Calculated properties

compound	system	functional	remark	result
B–O bond rupture in the monoanion [BF(OH)2-OH]⁻ on reaction with HF in aqueous medium	3 further explicit waters, etchant at 1 mol/L, dissociative path	LC-ωPBE-D3(BJ)/SMD//B3LYP-D4	this method missed its lab check	Δ‡G at 25 °C (greatest increase from the reactants or any preceding local minimum) 35.8 kJ mol⁻¹; lg(k/s⁻¹) per bond from Eyring theory at 25 °C and c(etchant) = 1 mol/L 6.5
scission of the Si-N bond of Si(NH2)2F-NHSiH3 (a Si3N4 model cluster) by HF2⁻ in aqueous solution	3 further explicit waters, etchant at 1 mol/L, associative path	DLPNO-CCSD(T)/CBS//B3LYP-D4 plus ωB97M-V/SMD solvation	this method missed its lab check; probably overstates the barrier, as another protonated group would leave first; another path, with a much lower barrier, may be taken instead; ωB97M-V's Si-N barriers are far below those from measured etch rates	Δ‡G at 25 °C (greatest increase from the reactants or any preceding local minimum) 58.2 kJ mol⁻¹; lg(k/s⁻¹) per bond from Eyring theory at 25 °C and c(etchant) = 1 mol/L 2.6
the aqueous cleavage of the Si-O bond of Si(OSiH3)2F-OSiH3 (a cluster model of SiO2) by NH3	3 further explicit waters, etchant at 1 mol/L, associative path	LC-ωPBE-D3(BJ)/SMD//B3LYP-D4	this method missed its lab check	Δ‡G at 25 °C (greatest increase from the reactants or any preceding local minimum) 73.0 kJ mol⁻¹; lg(k/s⁻¹) per bond from Eyring theory at 25 °C and c(etchant) = 1 mol/L 0.0
aqueous cleavage of the Si-H bond of Si(OSiH3)(SiH3)(OH)-H (a cluster model of silicon with oxygen) by HF	3 further explicit waters, etchant at 1 mol/L, an alternative to the lowest path found, associative path	LC-ωPBE-D3(BJ)/SMD//B3LYP-D4	this method missed its lab check	Δ‡G at 25 °C (greatest increase from the reactants or any preceding local minimum) 74.9 kJ mol⁻¹